Computed values

formula & space group & system & method & remark & result \\
\hline
Pd₂PTe₃ & P3̄m1 & (0001) face & r2SCAN & on (0001), S next to P, H to Te & dissociative adsorption barrier of gas-phase H₂S (r2SCAN) 0.09 eV; Ea(H₂S* dissociation, r2SCAN) 0.22 eV; r2SCAN saddle-point energy for H₂S dissociation 0.09 eV; r²SCAN co-adsorption energy of adjacent H₂S fragments -0.23 eV \\
Mg5Pd6Si & Cmmm & (010) surface & r2SCAN & on (010), with the saddle 0.22 eV below the gas & dissociative adsorption barrier of gas-phase H₂S (r2SCAN) 0.00 eV \\
Cu3Au-type MnPt₃ & - & (111) face & r2SCAN & on (111), with the saddle 0.65 eV below the gas & dissociative adsorption barrier of gas-phase H₂S (r2SCAN) 0.00 eV \\